{"formula": "aqueous-phase scission of the hafnium–oxygen bond in Hf(OH)₂F-OHf(OH)₃ (a molecular model for HfO₂) by H₃PO₄", "case": "with 3 extra explicit water molecules and 1 M etchant, route where the new group first attaches to the metal", "xc": "LC-ωPBE-D3(BJ)/SMD//B3LYP-D4", "remark": "this method missed its lab check; the metal has fewer neighbors than in many solids, so may react far more easily than its film; the metal may hold too few waters; ωB97M-V's barriers on metals are below measured ones; forms with a further bridge, which can be much lower, were left out", "Δ‡G at 25 °C (greatest increase from the reactants or any preceding local minimum) [kJ mol⁻¹]": 46.6, "log10 of the per-bond transition state theory rate in s⁻¹ at 25 °C in 1 M etchant": 4.6}
{"formula": "aqueous-phase scission of the tantalum–oxygen bond in TaO(OH)₂-OTaO(OH)₂ (a molecular model for Ta₂O₅) by HF", "case": "with 4 extra explicit water molecules and 1 M etchant, route where the new group first attaches to the metal", "xc": "r2SCAN-D4/SMD//B3LYP-D4", "remark": "this method missed its lab check; the vibrations don't confirm a saddle; the metal has fewer neighbors than in many solids, so may react far more easily than its film; the metal may hold too few waters; ωB97M-V's barriers on metals are below measured ones; forms with a further bridge, which can be much lower, were left out", "Δ‡G at 25 °C (greatest increase from the reactants or any preceding local minimum) [kJ mol⁻¹]": 63.6, "log10 of the per-bond transition state theory rate in s⁻¹ at 25 °C in 1 M etchant": 1.7}
{"formula": "H₃O⁺-assisted hydrolysis of Si(OSiH₃)F₂–OSiH₃ (a cluster mimicking SiO₂) at the Si–O bond in water", "case": "6 additional explicit water molecules, 1 M etchant, associative mechanism", "xc": "ωB97M-V/SMD//B3LYP-D4", "remark": "this method missed its lab check; probably too high, as the hydronium must stay beside the bond", "Δ‡G at 25 °C (greatest increase from the reactants or any preceding local minimum) [kJ mol⁻¹]": 56.1, "log10 of the per-bond transition state theory rate in s⁻¹ at 25 °C in 1 M etchant": 3.0, "log k2 (Eyring, per bond, k2 in M⁻¹ s⁻¹, 25 °C, infinite dilution)": 3.0}
{"formula": "cleavage of the scandium-nitrogen (Sc-N) bond of the ScN model cluster ScF₂(H₂O)-NHSc(OH)₂(H₂O) by H₂O₂ in water, the O-O bond of H₂O₂ remaining whole", "case": "with 3 extra explicit water molecules and 1 M etchant, route where the new group first attaches to the metal", "xc": "PBE0-D3(BJ)/SMD//B3LYP-D4", "remark": "this method missed its lab check; the metal has fewer neighbors than in many solids, so may react far more easily than its film; the metal may hold too few waters; ωB97M-V's barriers on metals are below measured ones; forms with a further bridge, which can be much lower, were left out", "Δ‡G at 25 °C (greatest increase from the reactants or any preceding local minimum) [kJ mol⁻¹]": 37.0, "log10 of the per-bond transition state theory rate in s⁻¹ at 25 °C in 1 M etchant": 6.3}
{"formula": "Si–Ge oxidation reaction between HO₂⁻ and the Si(GeH₃)(OH)F–GeH₃ molecular cluster model of SiGe in aqueous solution", "case": "stepwise oxidative pathway, 1 M etchant, 3 added explicit waters", "xc": "PBE0-D3(BJ)/SMD//B3LYP-D4", "remark": "this method missed its lab check; ωB97M-V's barriers for Ge and SiGe are far above those from measured etch rates", "Δ‡G at 25 °C (greatest increase from the reactants or any preceding local minimum) [kJ mol⁻¹]": 44.7, "log10 of the per-bond transition state theory rate in s⁻¹ at 25 °C in 1 M etchant": 5.0}
{"formula": "the aqueous cleavage of the Mo-O bond of MoO2(OH)-OMoO2OH (a cluster model of MoO3) by acid hydrolysis with H3O⁺", "case": "4 further explicit waters, etchant at 1 mol/L, hydrolysis", "xc": "PBE0-D3(BJ)/SMD//B3LYP-D4", "remark": "this method missed its lab check; the metal has fewer neighbors than in many solids, so may react far more easily than its film; the metal may hold too few waters; ωB97M-V's barriers on metals are below measured ones; forms with a further bridge, which can be much lower, were left out", "Δ‡G at 25 °C (greatest increase from the reactants or any preceding local minimum) [kJ mol⁻¹]": 65.5, "log10 of the per-bond transition state theory rate in s⁻¹ at 25 °C in 1 M etchant": 1.3}
{"formula": "cleavage of the Sn-O bond of a Sn(CH₃)(OH)₂-OSn(OH)₂CH₃ model cluster (tin-oxo resist) by the anion HF₂⁻ in water", "case": "3 additional explicit water molecules, 1 M etchant, alternative to the lowest pathway found, incoming group binds to the metal first", "xc": "ωB97M-V/SMD//B3LYP-D4", "remark": "this method missed its lab check; the metal has fewer neighbors than in many solids, so may react far more easily than its film; the metal may hold too few waters; ωB97M-V's barriers on metals are below measured ones; forms with a further bridge, which can be much lower, were left out", "Δ‡G at 25 °C (greatest increase from the reactants or any preceding local minimum) [kJ mol⁻¹]": 30.8}
{"formula": "aqueous Si-C hydrolysis of low-k OSG (cluster model SiF₃-CH₃)", "case": "1 further explicit water, in pure water, an alternative to the lowest path found, associative path", "xc": "LC-ωPBE-D3(BJ)/SMD//B3LYP-D4", "remark": "this method missed its lab check; a structure keeps a stray imaginary mode", "Δ‡G at 25 °C (greatest increase from the reactants or any preceding local minimum) [kJ mol⁻¹]": 161.0}
{"formula": "aqueous cleavage of the Ge-Si bond of Ge(OH)2-Si on an edge of a ten-atom cage cut from silicon and capped with H, as on a (100) face, with Si elsewhere (a cluster model of SiGe) by OH⁻", "case": "3 additional explicit water molecules, 1 M etchant, associative mechanism", "xc": "ωB97M-V/SMD//B3LYP-D4", "remark": "this method missed its lab check; ωB97M-V's barriers for Ge and SiGe are far above those from measured etch rates", "Δ‡G at 25 °C (greatest increase from the reactants or any preceding local minimum) [kJ mol⁻¹]": 66.3, "log10 of the per-bond transition state theory rate in s⁻¹ at 25 °C in 1 M etchant": 1.2, "log k2 (Eyring, per bond, k2 in M⁻¹ s⁻¹, 25 °C, infinite dilution)": 1.2}
{"formula": "rupture of the Si–N linkage of Si(NH₂)₃–NH₂ (a molecular model of silicon nitride) on reaction with the F⁻ ion in water", "case": "no further explicit waters, etchant at 1 mol/L, associative path", "xc": "DLPNO-CCSD(T)/CBS//B3LYP-D4 plus ωB97M-V/SMD solvation", "remark": "this method missed its lab check; with so few waters the barrier may be far off; ωB97M-V's Si-N barriers are far below those from measured etch rates", "Δ‡G at 25 °C (greatest increase from the reactants or any preceding local minimum) [kJ mol⁻¹]": 95.9, "log10 of the per-bond transition state theory rate in s⁻¹ at 25 °C in 1 M etchant": -4.0}
{"formula": "the aqueous cleavage of the Ge-Ge bond of Ge(GeH3)3-GeH3 (a cluster model of germanium) by acid hydrolysis with H3O⁺", "case": "3 further explicit waters, etchant at 1 mol/L, direct path with no adduct", "xc": "ωB97M-V/C-PCM//B3LYP-D4", "remark": "this method missed its lab check; ωB97M-V's barriers for Ge and SiGe are far above those from measured etch rates", "Δ‡G at 25 °C (greatest increase from the reactants or any preceding local minimum) [kJ mol⁻¹]": 225.8, "log10 of the per-bond transition state theory rate in s⁻¹ at 25 °C in 1 M etchant": -26.8}
{"formula": "aqueous cleavage of the Si-O bond of Si(OH)3-OB(OH)3⁻ (a cluster model of borosilicate glass) by two HF", "case": "3 more waters included explicitly, 1 mol dm⁻³ etchant with its components already associated, proceeds associatively", "xc": "ωB97M-V/C-PCM//B3LYP-D4", "remark": "this method missed its lab check", "Δ‡G at 25 °C (greatest increase from the reactants or any preceding local minimum) [kJ mol⁻¹]": 52.5, "log10 of the Eyring rate constant per bond (s⁻¹) at 25 °C and 1 M preassociated etchant": 3.6}
{"formula": "aqueous-phase scission of the yttrium–oxygen bond in Y(OH)₂(H₂O)-OY(OH)₂(H₂O) (a molecular model for Y₂O₃) by HCl", "case": "3 extra explicit H2O, [etchant] = 1 M (pre-associated), not the lowest path found, metal first coordinates the incoming group", "xc": "r2SCAN-D4/SMD//B3LYP-D4", "remark": "this method missed its lab check; the metal has fewer neighbors than in many solids, so may react far more easily than its film; the metal may hold too few waters; ωB97M-V's barriers on metals are below measured ones; forms with a further bridge, which can be much lower, were left out", "Δ‡G at 25 °C (greatest increase from the reactants or any preceding local minimum) [kJ mol⁻¹]": 48.9}
{"formula": "aqueous-phase scission of the titanium–oxygen bond in Ti(OH)₃-OTi(OH)₃ (a molecular model for TiO₂) by HCl", "case": "pathway with the new ligand coordinating to the metal first, 3 additional explicit waters, preformed etchant complex at 1 mol/L", "xc": "ωB97M-V/C-PCM//B3LYP-D4", "remark": "this method missed its lab check; the metal has fewer neighbors than in many solids, so may react far more easily than its film; the metal may hold too few waters; ωB97M-V's barriers on metals are below measured ones; forms with a further bridge, which can be much lower, were left out", "Δ‡G at 25 °C (greatest increase from the reactants or any preceding local minimum) [kJ mol⁻¹]": 43.7, "log10 of the Eyring rate constant per bond (s⁻¹) at 25 °C and 1 M preassociated etchant": 5.1}
{"formula": "the aqueous cleavage of the Si-O bond of Si(CH2CH2CF3)(CH3)2-OSiH3 (a cluster model of a silylated oxide or low-k film) by water (helped by H3PO4)", "case": "3 further explicit waters, etchant at 1 mol/L, direct path with no adduct", "xc": "r2SCAN-D4/SMD//B3LYP-D4", "remark": "this method missed its lab check", "Δ‡G at 25 °C (greatest increase from the reactants or any preceding local minimum) [kJ mol⁻¹]": 104.8, "log10 of the per-bond transition state theory rate in s⁻¹ at 25 °C in 1 M etchant": -5.6}
{"formula": "aqueous-phase oxidation of the Si-Si bond of SiF₃-SiF₃ (Si cluster model) by H₂O₂", "case": "explicit solvation by 3 extra H2O, etchant conc. 1 M, nonconcerted oxidation, alternate mechanism to the lowest found", "xc": "ωB97M-V/C-PCM//B3LYP-D4", "remark": "this method missed its lab check", "Δ‡G at 25 °C (greatest increase from the reactants or any preceding local minimum) [kJ mol⁻¹]": 23.8}